Simulation summary

1. Ni1 Pt7 (space group Fm-3m, no. 225), biaxially strained by +2% in the (001) plane: MEAM (force field) V/N 15 Å³ per atom
2. Co2 Ga1 Y3 (space group P4/mmm, no. 123), biaxially strained by -2.25% in the (001) plane: HLE17 magnetization M 0.1 Bohr magnetons per atom
3. B1 Hf5 N4 (space group I4/m, no. 87), at p = 3 GPa: DFT-HSE06 V/N 12 Å³ per atom
4. Ag1 B6 Nb2 (space group P6/mmm, no. 191), keeping the MgNb2B6 lattice: DFT-PBEsol average DOS within approximately ±0.2 eV of the Fermi level 0.318 states/eV per atom
5. Al6 Co1 Ge2 (space group P-62m, no. 189): DFT-PBEsol E_form -0.2 eV per atom
6. SiO2 (space group C2), +1.5% uniaxial strain along [100]: DFT-r2SCAN distance from O to its farthest first-shell neighbor 1.635 Å, mean strain normal to the load axis -0.526 %
7. Be2 P1 Sb3 Si2 (space group C2, no. 5): DFT-PBEsol (remark: doubtful) orientationally averaged electronic relative permittivity εr,∞ 13.37, mean long-wavelength refractive index 3.657
8. Al5 Ga1 N3 P3 (space group P3m1, no. 156): HSEsol calculated VBM–CBM gap 0.2 eV
9. Bi3 Sb1 Tl4 (space group P-43m, no. 215): DFT-HSE06 V/N 40 Å³ per atom
10. Mo2 Si4 Ta1 Ti1 (space group Pm, no. 6): PET-MAD-S 1.6 (machine-learned potential) Voigt–Reuss–Hill shear modulus 102.9 GPa, polycrystalline Young's modulus (Hill) 263.4 GPa, Poisson's ratio (Hill) 0.280, longitudinal sound speed in the polycrystalline material 6.634 km/s, vt (polycrystal) 3.669 km/s, Debye temperature (elastic) 499.4 K
11. orthorhombic LaYO3 (space group Pnma): B3LYP calculated VBM–CBM gap 6.6 eV
12. K2BaO2 (space group P-3m1): BEEF-vdW calculated VBM–CBM gap 1.7 eV
13. Ag2 Au1 Pd5 (space group P2/m, no. 10): DFT-PBEsol Debye temperature (elastic) 276.4 K
14. MoPb2 (space group I4/mcm): DFT (LDA) E_form 0.3 eV per atom
15. BeCd3Se2Te2 (space group Fmm2): DFT-PBEsol E_form -0.5 eV per atom
16. Cd1 Hg2 Te5 Zn2 (space group R3m, no. 160): PET-OMAD-S (machine-learned potential) bulk modulus B 43 GPa